Calculated properties

Crystal  Space group  System  Theory  Result
LiZnP  F-43m  (110) surface, 10.2 Å film  PBE+D3(BJ)  electron affinity 2.96 eV
TiNbCN  #160  (11-20) facet, t_film = 7.6 Å  PBEsol  theoretical E_gap 0.00 eV
BiSbSe2Te  #160  -  r²SCAN+D3(BJ)  heat of formation -0.26 eV/atom
indium aluminum gallium phosphide (In3AlGa2P6)  #157  silicon substituting for indium (SiIn), 1 out of 9  WC  theoretical largest spacing between adjacent energy levels near the Fermi level 1.126 eV; theoretical electronic gap between occupied and empty levels 0.000 eV